diffusion of the pair of substitutional Al and a vacancy on Ta sites along the (10-11) twin boundary in WC-type TaN by RPBE (remark: not checked against measurements; not relaxed in its magnetic state) -> minimum migration barrier over directions, relative to the bulk value -0.62 eV, migration barrier in the easiest direction minus the bulk's, plus the segregation energy -2.31 eV
diffusion of the pair of substitutional Co and a vacancy on Al sites along the Σ3 (111)[1-10] symmetric tilt grain boundary in CsCl-type IrAl by RPBE (remark: not checked against measurements; the defect probably lies lower away from the boundary; its electronic state is unsure) -> minimum migration barrier over directions, relative to the bulk value -1.64 eV, migration barrier in the easiest direction minus the bulk's, plus the segregation energy 0.30 eV
diffusion of the interstitial B along the Σ5 (310)[001] symmetric tilt grain boundary in fluorite CoSi2 by r2SCAN (remark: not checked against measurements; a path might leave an antisite behind; the defect's lowest form includes an antisite, and might come apart; some host atoms leave their sites in the lowest form) -> minimum migration barrier over directions, relative to the bulk value -0.66 eV, migration barrier in the easiest direction minus the bulk's, plus the segregation energy -1.74 eV
diffusion of the interstitial F along the (101) twin boundary in C54 TiSi2, with a the shortest axis and c the longest by PBEsol (remark: not checked against measurements; some host atoms leave their sites in the lowest form) -> minimum migration barrier over directions, relative to the bulk value 0.47 eV, migration barrier in the easiest direction minus the bulk's, plus the segregation energy 0.22 eV